{"formula": "cyclo-CH2CH2CHCHCH adsorbed on W(110)", "xc": "rev-vdW-DF2", "net Bader charge on the adsorbate [e]": -0.95, "work function change on adsorption (one adsorbate per 1.14 nm²) [eV]": -0.79, "highest harmonic wavenumber of the adsorbate [cm-1]": 3029}
{"formula": "COOH adsorbed on the Ir(211) surface", "xc": "rev-vdW-DF2", "net Bader charge on the adsorbate [e]": -0.33, "work function change on adsorption (one adsorbate per 1.09 nm²) [eV]": -0.45, "highest harmonic wavenumber of the adsorbate [cm-1]": 3502}
{"formula": "RuO(EtCp) adsorbed on Ru(10-11)", "xc": "rev-vdW-DF2", "net Bader charge on the adsorbate [e]": -0.52, "work function change on adsorption (one adsorbate per 0.93 nm²) [eV]": -1.10, "highest harmonic wavenumber of the adsorbate [cm-1]": 3151}
{"formula": "thiophene adsorbed on amorphous SiO2 with 2.1 OSiMe3 and 2.1 OH per nm²", "case": "non-dissociative adsorption, θ = 0.69 nm⁻²", "xc": "r2SCAN+rVV10", "remark": "one small patch, and a learned potential made the glass; the surface is metastable, as it has a lower form", "net Bader charge on the adsorbate [e]": 0.01, "vacuum level shift on adsorption [eV]": 0.07}
{"formula": "CCHCHCHCHC adsorbed on the Si-terminated C54 TiSi2(111) surface", "xc": "rev-vdW-DF2", "net Bader charge on the adsorbate [e]": -3.52, "work function change on adsorption (one adsorbate per 1.36 nm²) [eV]": -0.31, "highest harmonic wavenumber of the adsorbate [cm-1]": 3075}
{"formula": "MoF6 on clean amorphous InGaZnO4", "case": "non-dissociative adsorption, θ = 0.86 nm⁻²", "xc": "r2SCAN+rVV10", "remark": "partly dissociated, with a bond stretched by over 18%; one small patch, and a learned potential made the glass; a bond of the surface opens", "net Bader charge on the adsorbate [e]": -0.58, "vacuum level shift on adsorption [eV]": 0.39}
{"formula": "adsorbed HCl on bare Au(111)", "case": "non-dissociative adsorption, θ = 0.86 nm⁻²", "xc": "r2SCAN+rVV10", "remark": "the real surface's reconstruction is left out", "net Bader charge on the adsorbate [e]": -0.02, "work function change on adsorption [eV]": 0.13}
{"formula": "Mo((CH3)3CN)(NH3) adsorbed on Mo/N-terminated β-Mo2N(001)", "xc": "rev-vdW-DF2", "net Bader charge on the adsorbate [e]": -0.19, "work function change on adsorption (one adsorbate per 1.08 nm²) [eV]": -1.19, "highest harmonic wavenumber of the adsorbate [cm-1]": 3425}
{"formula": "adsorbed PCl3 on bare Co(0001)", "case": "non-dissociative adsorption, θ = 1.19 nm⁻²", "xc": "r2SCAN+rVV10", "remark": "at best metastable, as a reacted form is lower in r2SCAN+rVV10", "net Bader charge on the adsorbate [e]": -0.25, "work function change on adsorption [eV]": -0.23, "magnitude of the adsorbate's Hirshfeld spin moment [μB]": 0.09}
{"formula": "SiH2F adsorbed on the Si-terminated (112) surface of tetragonal WSi2", "xc": "rev-vdW-DF2", "remark": "some starts fell apart, so it may be short-lived", "net Bader charge on the adsorbate [e]": 0.00, "work function change on adsorption (one adsorbate per 1.24 nm²) [eV]": 0.21, "highest harmonic wavenumber of the adsorbate [cm-1]": 2141}
{"formula": "Sc(CH3C(CH2)CH3)I2 adsorbed on Al/Sc-terminated Al3Sc(111)", "xc": "rev-vdW-DF2", "net Bader charge on the adsorbate [e]": 0.04, "work function change on adsorption (one adsorbate per 1.16 nm²) [eV]": -0.61, "highest harmonic wavenumber of the adsorbate [cm-1]": 3077}
{"formula": "SiHMe3 adsorbed on TiN(111), with a full layer of O in the places of the next N, and H on one O in three", "case": "non-dissociative adsorption, θ = 1.08 nm⁻²", "xc": "r2SCAN+rVV10", "remark": "an idealized termination", "net Bader charge on the adsorbate [e]": 0.02, "work function change on adsorption [eV]": 0.21}